Calculated properties

We ran r2SCAN on SrMgZnIn2 (I4mm) and found that its field gradient Vzz (In) is -7.70 ×10²¹ V/m², its field gradient's asymmetry (In) is 0.16, its quadrupole coupling size (In) is 144 MHz and its highest NQR line (In) is 23.9 MHz.